First-principles data

Calculations on Sn2Ge3Si3 (Cm) (+1% uniaxial strain along [100]) with PET-MAD-S 1.6 (machine-learned potential) yield a volume per atom of 24.7 Å^3/atom.
With DFT-PBEsol, we obtain for InGa4N5 (indium gallium nitride) (R3m, rhombohedral) (remark: doubtful: it includes the strain energy of another functional's geometry) an E_form of -0.44 eV per atom.
With DFT (LDA), we obtain for In4ISe2S (Cm) a density of electronic states g(E) within roughly 0.2 eV on either side of the Fermi level of 0.440 states/eV per atom.
Calculations on the Hf-Ga-Al compound Hf2GaAl (Cmmm, orthorhombic) (+2% biaxial strain in the (010) plane, other dimensions held) with DFT-PBE yield a nearest-neighbor distance averaged over all atoms of 2.990 angstrom, a minimum distance from Ga to its nearest neighbors of 2.990 angstrom and a longest Ga–X distance (X = first-shell neighbor) of 3.074 angstrom.